Compound, Space group, Method, Formation energy [eV atom⁻¹]
Hg2MgZnSe4, I-4, OFR2, -0.6